Calculated properties

Q: What does r2SCAN meta-GGA give for Fr2TlYbF6 (space group Fm-3m, cubic)?
A: The magnetic moment is 0.10 μB/atom.

Task: estimate the r²SCAN+U result for UTiF7 (space group P21, monoclinic).
Answer: magnetic moment 0.33 μB/atom

Task: estimate the r²SCAN+U result for Al2MoF9 (space group P-3m1, trigonal).
Answer: magnetic moment 0.00 μB/atom

Task: estimate the r²SCAN+U result for KFe(SeO4)2 (space group C2/m).
Answer: magnetic moment 0.00 μB/atom

Q: What does r²SCAN+U give for WPO5 (space group P212121)?
A: The magnetic moment is 0.14 μB/atom.

Task: estimate the r2SCAN meta-GGA result for TiNi14Sn (space group P4/mmm).
Answer: magnetic moment 0.44 μB/atom

Q: What does r2SCAN meta-GGA give for Mo5Cr (space group Cmmm)?
A: The magnetic moment is 0.05 μB/atom.

Task: estimate the r²SCAN+U result for Ca2PtPuO6 (space group C2/m, monoclinic).
Answer: magnetic moment 0.20 μB/atom

Task: estimate the r2SCAN meta-GGA result for KYbMo2O8 (space group Pbcn, orthorhombic).
Answer: magnetic moment 0.08 μB/atom

Q: What does r²SCAN+U+rVV10 give for KBiMn2Cl8 (space group P-1, triclinic)?
A: The magnetic moment is 0.00 μB/atom.

Q: What does r²SCAN+U give for Ce4ThO9 (space group I-4, tetragonal)?
A: The magnetic moment is 0.14 μB/atom.

Task: estimate the r2SCAN meta-GGA result for Ti3VRh2 (space group P4/mmm).
Answer: magnetic moment 0.00 μB/atom

Q: What does r2SCAN meta-GGA give for K2IrOs3O12 (space group C2, monoclinic)?
A: The magnetic moment is 0.00 μB/atom.

Q: What does r2SCAN meta-GGA give for CeCr6S8 (space group R-3, rhombohedral)?
A: The magnetic moment is 0.00 μB/atom.

Q: What does r²SCAN+U give for CoPdO4 (space group P21/c, monoclinic)?
A: The magnetic moment is 0.17 μB/atom.

Task: estimate the r²SCAN+U result for Na2Cr(CO3)(SO4) (space group P21/m).
Answer: magnetic moment 0.00 μB/atom